First-principles data

DFT (r2SCAN) run on CsRb2AsF6 (P21/c) finished: computed least direct gap = 4.94 eV
DFT (r2SCAN) run on Ba2CaC6O6N6 (R-3) finished: elastic constant (C11) = 163 GPa, elastic constant (C12) = 54.1 GPa, elastic constant (C13) = 33.4 GPa, elastic constant (C33) = 53.7 GPa, elastic constant (C44) = 10.6 GPa, elastic constant (C14) = -6.8 GPa
DFT (r2SCAN) run on SrYPdSe3 (Cmcm) finished: width of hyperbolic range = 0.00 eV, mean interband ε2 from 800 to 2500 nm = 5.6
r²SCAN with spin–orbit coupling run on LiSr3SbO6 (R-3c) finished: r2SCAN gap with the coupling = 4.06 eV
r²SCAN+U run on CuGeTeO6 (C2/c) finished: field gradient Vzz (Cu) = 22.0 ×10²¹ V/m², field gradient's asymmetry (Cu) = 0.76, quadrupole coupling size (Cu) = 117 MHz, highest NQR line (Cu) = 64.0 MHz, field gradient Vzz (Ge) = -5.18 ×10²¹ V/m², field gradient's asymmetry (Ge) = 0.59
r²SCAN+U+rVV10 run on Cs2AgMnCl5 (Cmc21) finished: mean Bader basin volume (Cs) = 36.5 Å³, mean Bader basin volume (Ag) = 21.7 Å³, mean Bader basin volume (Mn) = 12.8 Å³, mean Bader basin volume (Cl) = 32.2 Å³
DFT (r2SCAN) run on Cu2NiSn (P4/mmm) finished: computed band gap with spin-orbit coupling = 0.00 eV
DFT (r2SCAN) run on Cs4K3NaF8 (R-3m) finished: distance to the next valence band = 0.00 eV
r²SCAN+rVV10 run on RbTcHCl6 (P1) finished: net moment = 0.0 μB per atom
r²SCAN+rVV10 run on CaIn2Sb2 (R-3m) finished: reflectance (450 nm) = 47 %, reflectance (550 nm) = 46 %, reflectance (633 nm) = 43 %, reflectance (650 nm) = 43 %
r²SCAN+U run on Ta2VO6 (C2/m) finished: bulk modulus = 122 GPa
r²SCAN+rVV10 run on Th6PSe3S2 (C2/m) finished: band centre from the Fermi level (filled shells, Se 4p) = -5.00 eV, electrons per atom (filled shells, S 3p) = 4.2, band centre from the Fermi level (filled shells, S 3p) = -5.46 eV
DFT (r2SCAN) run on Ti3V3Sn2 (R32) finished: states at Fermi level with spin-orbit coupling = 0.86 per eV per atom
DFT (r2SCAN) run on TaNb2Se4 (C2/m) finished: mean Bader basin volume (Ta) = 14.8 Å³, mean Bader basin volume (Nb) = 14.7 Å³, mean Bader basin volume (Se) = 24.2 Å³
DFT (r2SCAN) run on Ca2Rh2Zn3 (C2/m) finished: elastic constant (C46) = -1.6 GPa
r²SCAN+rVV10 run on Mg(NH3)(H5BN)2 (P21/c) finished: mean Bader charge (N) = -1.45 e, mean Bader charge (H) = -0.10 e, mean Bader charge (Mg) = 1.72 e, mean Bader charge (B) = 1.94 e
DFT (r2SCAN) run on IrCu4Zn5 (P4/mmm) finished: nearest neighbours (Cu–Zn) = 2.53 Å, nearest neighbours (Ir–Zn) = 2.59 Å
DFT (r2SCAN) run on La12Ni6Zn (Im-3) finished: shear modulus = 13.2 GPa, Young's modulus = 35.5 GPa, Poisson ratio = 0.34, density = 6.61 g/cm³, hydrostatic bulk modulus = 38.1 GPa, universal anisotropy index = 0.24
r²SCAN+U run on BaYCo2O5 (P1) finished: electrons per atom (filled shells, Ba 5p) = 5.9, band centre from the Fermi level (filled shells, Ba 5p) = -12.03 eV, electrons per atom (filled shells, Y 4d) = 1.2, band centre from the Fermi level (filled shells, Y 4d) = -4.02 eV, electrons per atom (filled shells, Co 3d) = 7.1, band centre from the Fermi level (filled shells, Co 3d) = -4.05 eV
DFT (r2SCAN) run on YSc5Ni6 (Cmmm) finished: mean Bader charge (Y) = 1.47 e, mean Bader charge (Sc) = 1.48 e, mean Bader charge (Ni) = -1.48 e
DFT (r2SCAN) run on La4Ir2Pt (I-42d), 193Ir Mössbauer spectrum finished: isomer shift against Ir metal (Ir) = 2.94 mm/s
r²SCAN+U run on MnV2O4 (I41/a) finished: gap slope with pressure = -6.5 meV/GPa, computed gap slope with log volume = 1.13 eV, computed least direct gap slope with log volume = 1.47 eV, log moment slope with log volume = 0.21, hydrostatic bulk modulus = 175 GPa
DFT (r2SCAN) run on LaPdPtIn (R3m) finished: reflectance (450 nm) = 40 %, reflectance (550 nm) = 45 %, reflectance (633 nm) = 49 %, reflectance (650 nm) = 52 %
DFT (r2SCAN) run on LaMn2C2 (Fddd) finished: mean Bader charge (La) = 1.45 e, mean Bader charge (Mn) = 0.83 e, mean Bader charge (C) = -1.56 e